Calculated properties

[ωB97M-V/SMD//B3LYP-D4] third transition state in the aqueous oxidation of the Si-Si bond of SiH2(NH2)-SiH3 (a cluster model of silicon-rich nitride) by HO2⁻, 3 further explicit waters, etchant at 1 mol/L, multistep oxidation; at this point: Si-O forms, Si-Si breaks and O-O breaks: WBI of the Si–Si bond to the leaving group = 0.70, charge of the central Si in Knizia's intrinsic atomic orbital scheme = 0.99 e, IAO charge on the leaving Si = 0.30 e